When HfO2 (P2_1/c, #14) (baddeleyite structure, axes a < b < c, β = 100°, in uniaxial strain normal to (010), lateral lattice held) is calculated with r2SCAN, the distance between the Hf-O neighbours that the load stretches most (at 0% tensile strain) is 2.231 Å, the distance between the Hf-O neighbours that the load stretches most (at 1.2% tensile strain) is 2.254 Å, the distance between the Hf-O neighbours that the load stretches most (at 3% tensile strain) is 2.293 Å, the distance between the Hf-O neighbours that the load stretches most (at 6% tensile strain) is 2.394 Å, the distance between the Hf-O neighbours that the load stretches most (at 7.5% tensile strain) is 2.480 Å and the distance between the Hf-O neighbours that the load stretches most (at 8.5% tensile strain) is 2.560 Å.